DFT results

According to HSE06, a Ge dangling bond (backed by two Si and one Ge) with added OH near the interface of SiO2 on relaxed Si0.75Ge0.25(001) (0.9 Å into the Si0.75Ge0.25 from interface 1) (remark: one site in one model; the passivant also bonds to other atoms; its rebonding leaves an atom further out short of a bond) has a net spin magnetic moment in charge state +2 of 0.00 μ_B. At the HSE06 level, interstitial H near the orthorhombic HfO2(100)/amorphous SiO2 interface (6.1 Å into the orthorhombic HfO2 from interface 2, bonded to 1 O at charge +1, bonded to 2 Hf at charge -1) (remark: one site in one model) shows a net spin magnetic moment in charge state -1 of 0.00 μ_B, a H–Hf bond length, the shortest bond of the H atom, in charge state -1 of 1.941 Å and a Q(H) from IAO analysis, charge state -1 of -0.22 e. At the HSE06 level, O vacancy with 2 added H atoms near the amorphous SiO2/amorphous InGaZnO4 interface (2.2 Å into the amorphous InGaZnO4 from interface 2) (remark: one site in one model; the passivant doesn't stay bonded at the defect) shows a net spin magnetic moment in charge state +3 of 1 μ_B and a maximum on-site spin moment from Hirshfeld partitioning, on Ga, charge state +3 of 0.36 μ_B. At the HSE06 level, an H-decorated As vacancy near the Al2O3 interface on the Ga-terminated GaAs(001) surface (1.7 Å into the GaAs from interface 1, the upper cation-terminated (001) face of GaAs against Al2O3) (remark: one site in one model; the passivant doesn't stay bonded at the defect; its depth differs with its charge) shows a net spin magnetic moment in charge state +4 of 0.00 μ_B, a H–O bond length, the shortest bond of the H atom, in charge state +4 of 0.969 Å and a Q(H) from IAO analysis, charge state +4 of 0.42 e. According to HSE06, interstitial O near the interface of SiO2 on Si0.5Ge0.5(001) strained to Si (7.0 Å into the Si0.5Ge0.5 from interface 2, bonded to 2 Si at charge 0) (remark: one site in one model) has a net spin magnetic moment in charge state 0 of 0.00 μ_B, an O–Si bond length, the shortest bond of the O atom, in charge state 0 of 1.616 Å and a Q(O) from IAO analysis, charge state 0 of -0.91 e. According to HSE06, a near-interface As vacancy at Al2O3 on cation-terminated In0.5Ga0.5As(001) (4.9 Å into the In0.5Ga0.5As from interface 1, the upper cation-terminated (001) face of In0.5Ga0.5As against Al2O3, at a site bonded to 2 Ga + 2 In) (remark: one site in one model) has a net spin magnetic moment in charge state -2 of 1 μ_B, a shortest Ga–In separation across the vacancy, charge state -2 of 2.72 Å and a maximum on-site spin moment from Hirshfeld partitioning, on Ga, charge state -2 of 0.16 μ_B. At the HSE06 level, O interstitial near the amorphous HfO2/amorphous In2O3 interface (5.0 Å into the amorphous In2O3 from interface 2, bonded to 2 In + 1 O at charge +2, bonded to 3 In at charge -2) (remark: one site in one model; the defect moves or rebonds away from this site; its depth differs with its charge) shows a net spin magnetic moment in charge state +1 of 1 μ_B, an O–In bond length, the shortest bond of the O atom, in charge state +1 of 2.042 Å, a Q(O) from IAO analysis, charge state +1 of -0.85 e and a maximum on-site spin moment from Hirshfeld partitioning, on O, charge state +1 of 0.57 μ_B. At the HSE06 level, Si on C's site near the interface of nitrided SiO2 on the polar faces of 4H-SiC (0.4 Å into the 4H-SiC from interface 2, the C face, (000-1), of 4H-SiC against nitrided SiO2, at a site bonded to 1 O + 3 Si) (remark: one site in one model) shows a net spin magnetic moment in charge state +2 of 0.00 μ_B, a Si–O bond length, the shortest bond of the Si atom, in charge state +2 of 1.634 Å and a Q(Si) from IAO analysis, charge state +2 of 1.30 e.